Within transition-state theory on rev-vdW-DF2//r2SCAN+rVV10, the etch step (*O)SiF3 + HF(g) + HF(g) → *OH + HF(g) + SiF4(g) (HF breaking the last Si-O back bond, with a second HF as the proton's relay; once the site has reacted with 2 HF) on amorphous SiO₂ surface with 4.1 OH nm⁻² (site with one Si atom initially bonded to three F (1.56, 1.57, 1.57 Å) and one O (1.60 Å), 1.45 nm² surface cell) (remark: r2SCAN+rVV10 missed its lab check on barriers; a higher saddle may lie on the way; one patch of a glass that a learned potential made; one site of one small amorphous model; the products lie above the transition state; the surface is metastable, as it has a lower form) is found to have a log10 of the unimolecular rate constant in s⁻¹ at 25 °C, adsorbed state to transition state of -2.4, a log10 of the unimolecular rate constant in s⁻¹ at 250 °C, adsorbed state to transition state of 3.3 and a log10 of the unimolecular rate constant in s⁻¹ at 600 °C, adsorbed state to transition state of 6.3.
A surface Al atom (bonded to 3 N, and to N of the adsorbate; 0.1 Å below the adsorbate-free surface's top heavy atom) beside intact adsorbed aniline on AlN(10-10) (clean surface) (adsorbed at an areal density of 1.08/nm²) was studied in r2SCAN ΔSCF on r2SCAN+rVV10 geometries (remark: its lab check passed, but had no case like this), where its EB(Al 2p3/2) − EB(substrate Al 2p3/2) equals 0.32 eV, its Al 2p3/2 initial-state shift vs. the substrate line equals 0.21 eV and its Al 2p3/2 final-state shift vs. the substrate line equals 0.11 eV.
Within r²SCAN, Au solute atom at a CSL interface of Cu(111) and Ru(0001) (substituting on the most compressed Cu site, one solute atom per 0.72 nm², matched at 13:12 surface cells, rotated by 16.1°, Ru strained by -2.7% and -2.7%) (remark: not checked against measurements; an idealized interface, with no sites tried inside the Ru) is found to have a segregation energy ΔE_seg from a bulk Cu substitutional site (negative if bound) of 0.07 eV.
the splitting of a free GaCl₂Br molecule into neutral GaCl₂ and Br fragments was studied in B2GP-PLYP-D3(BJ)//ωB97X-D3(BJ) (remark: not checked against measurements), where its bond strength (BDE, 0 K) equals 3.55 eV.
Within rev-vdW-DF2, the elementary step CH₃C(CH₂)NC(CH₃)NC(CH₂)CH₃* → CH₃C(CH₂)NC(CH₃)NCCH₃* + CH₂* on Ni-terminated δ-phase Ni₂Si(100) (b < a < c setting) (remark: this method missed its lab check) is found to have a transition-state energy relative to the adsorbed reactant of 1.64 eV.
Within LDA, ZrO₂:Lu (12.5 cat%) in the monoclinic P21/c phase with compensating V_O on 3.12% of sites (cell and ions relaxed to zero stress, single Zr₂₈Lu₄O₆₂ SQS cell) (remark: not checked against measurements) is found to have a smallest pseudocubic lattice constant of 5.121 Å, an intermediate pseudo-cubic cell parameter of 5.190 Å and a longest cell edge in the pseudocubic setting of 5.248 Å.
a vacuum-separated ZrO₂ (111) slab containing 5 cation layers and constructed from the monoclinic structure (space group P21/c) (ε∥ = +1.5% (biaxial), no surface passivation) was studied in r2SCAN+rVV10 (remark: not checked against measurements), where its interlayer spacing between cation layers 1 and 2 (numbered from the surface, averaged over both faces) equals 2.792 Å and its interlayer spacing between cation layers 2 and 3 (numbered from the surface, averaged over both faces) equals 2.808 Å.
the reaction in water of the H₂F₃⁻ anion with the silicon nitride model compound Si(OH)₃-NH₂ to break the Si–N bond (with 3 extra explicit water molecules and 1 M etchant, via an associative route) was studied in PBE0-D3(BJ)/SMD//B3LYP-D4 (remark: this method missed its lab check), where its ΔG of the reactant complex vs. separated reactants (25 °C) equals -11.6 kJ mol⁻¹, its free energy of TS1 (Si–F formation with H transfer) relative to the isolated reactants at 25 °C equals 17.3 kJ mol⁻¹, its ΔGIM relative to the sum of the isolated reactants (adduct intermediate, T = 25 °C) equals -37.6 kJ mol⁻¹, its Gibbs free energy change ΔG on going from the separated reactants to the second TS (Si–N scission) at 25 °C equals -21.9 kJ mol⁻¹ and its free energy of the product complex with respect to the isolated reactants at 25 °C equals -77.3 kJ mol⁻¹.